First-principles data

## trigonal GaVC2 (space group P3m1), +2% biaxial strain in the (0001) plane
PET-OMAD-S (machine-learned potential) results
atomic volume: 12.1 A^3/atom

## rutile manganese(II) fluoride (space group No. 136), under biaxial strain of +3.6% in the (001) plane, other dimensions fixed
PBEsol results
remark: not the ground state
average nearest-neighbor distance: 2.154 Å
distance from fluorine to the closest atom in its first coordination shell: 2.154 Å
maximum distance from F to its first-shell neighbors: 2.209 Å

## CaSrNF (space group No. 160), ε$_{biax}$ = +1% in the (0001) plane
r2SCAN results
energy relative to the unstrained structure: 1.433 meV/atom
mean biaxial stress (tension positive): 1.513 GPa

## Gd$_3$FeO$_6$ (space group No. 36)
PBE+U results
highest spin magnetic moment among all atomic sites: 6.850 μB